F₆Li₂Ti (P3̄1m) by DFT-PBEsol -> Hill shear modulus 40.92 GPa, Hill Young's modulus EH 101.1 GPa, C11 107.4 GPa, C12 31.52 GPa, C13 42.50 GPa, C33 131.2 GPa
BaPb2Br3I3 (P-6) by PET-OMat-S+D3(BJ) (machine-learned potential) -> Hill shear modulus 13.96 GPa, Hill Young's modulus EH 36.83 GPa, frequency of the highest optical mode at Γ in the computed cell 134.2 1/cm, νH 0.319, longitudinal sound velocity vl (polycrystalline) 2.846 km s⁻¹, transverse wave speed cT in a polycrystalline solid 1.466 km s⁻¹
BiIMgSr (R3̄m) by SevenNet-0+D3(BJ) (machine-learned potential) -> Hill shear modulus 7.63 GPa, Hill Young's modulus EH 19.87 GPa, C11 35.09 GPa, C12 18.72 GPa, C13 9.09 GPa, C33 18.96 GPa
CsIO3 (Pmn21) by DFT-r2SCAN -> Hill shear modulus 14.97 GPa, Hill Young's modulus EH 37.13 GPa, νH 0.240, longitudinal sound velocity vl (polycrystalline) 2.960 km s⁻¹, transverse wave speed cT in a polycrystalline solid 1.731 km s⁻¹, Debye temperature ΘD from the average sound velocity 209.0 K
F₆InZn (R3̄) by SevenNet-0 (machine-learned potential) -> Hill shear modulus 13.24 GPa, Hill Young's modulus EH 28.03 GPa, C11 25.26 GPa, C12 -7.00 GPa, C13 8.43 GPa, C33 38.12 GPa
Ca₃Ga₄Ni₂ (C2/m) by PET-OMat-S (machine-learned potential) -> Hill shear modulus 24.34 GPa, Hill Young's modulus EH 63.44 GPa, νH 0.303, longitudinal sound velocity vl (polycrystalline) 4.327 km s⁻¹, transverse wave speed cT in a polycrystalline solid 2.300 km s⁻¹, Debye temperature ΘD from the average sound velocity 278.6 K
AgCo₄NbTi₂ (P2/m) by PET-OMat-S (machine-learned potential) -> Hill shear modulus 49.82 GPa, Hill Young's modulus EH 135.9 GPa, frequency of the highest optical mode at Γ in the computed cell 286.2 1/cm, mixing enthalpy with respect to R3̄m Ti₃Co₄Ag and R3̄m Nb₃Co₄Ag -4.435 meV atom⁻¹, νH 0.364, longitudinal sound velocity vl (polycrystalline) 5.349 km s⁻¹
AlY₆Zn₅ (Cmmm) by PET-OMAD-S (machine-learned potential) -> Hill shear modulus 31.17 GPa, Hill Young's modulus EH 79.60 GPa, νH 0.277, longitudinal sound velocity vl (polycrystalline) 4.255 km s⁻¹, transverse wave speed cT in a polycrystalline solid 2.364 km s⁻¹, Debye temperature ΘD from the average sound velocity 279.7 K